Simulation summary

When MoO2Cl2 adsorbed on a full inhibitor layer of 3-hexyne (bound by hexyne → C6H9* + ½ H2; 3.0 per nm²), less one molecule per cell, on clean Pt(111) (lateral cell area: 1.67 nm²) is calculated with r2SCAN+rVV10 (remark: not checked against measurements), the molecular adsorption energy (negative if bound) is -1.54 eV. When the complex formed by a B vacancy defect and a H interstitial in cubic BAs (charge-state-specific ground-state geometry) is calculated with HSE06 hybrid DFT (remark: not checked against measurements), the change in formation energy at a hydrostatic volume change of -1.5% (charge -1, Fermi level at the valence band top) is 16 meV, the change in formation energy at a hydrostatic volume change of +1.5% (charge -1, Fermi level at the valence band top) is -28 meV, the change in formation energy at -2% biaxial strain in the (001) plane in the most favourable orientation (charge -1, Fermi level at the valence band top) is -240 meV, the change in formation energy at -1% strain under uniaxial stress along [110] in the most favourable orientation (charge -1, Fermi level at the valence band top) is -132 meV and the change in formation energy at +1% strain under uniaxial stress along [110] in the most favourable orientation (charge -1, Fermi level at the valence band top) is -87 meV. When tetragonal (P42/nmc) Hf0.5Zr0.5O2 with Dy on 12.5% of the cation sites and compensating vacancies on 3.12% of the O sites (stress-free, one quasi-random Hf14Zr14Dy4O62 cell) is calculated with DFT-LDA (remark: the same calculation in r2SCAN+rVV10 missed its lab check; the tetragonal cell is distorted, and is tetragonal only on average; nearer to cubic than to tetragonal), the mean static permittivity (at fixed strain) is 28.1, the lowest principal static permittivity (at fixed strain) is 25.4, the middle principal static permittivity (at fixed strain) is 28.7 and the highest principal static permittivity (at fixed strain) is 30.1. When the reaction OH(surface) + 1/2 F2(g) → F(surface) + 1/2 O2(g) + 1/2 H2(g) on β-Si3N4(0001) with 6.0 OH and 6.0 NH per nm², after replacing 6.0 OH per nm² by F (1.50 nm² cell) is calculated with rev-vdW-DF2//r2SCAN+rVV10 (remark: not checked against measurements; the starting surface has a lower form), the mean reaction energy (from zero up to this coverage) is -0.63 eV.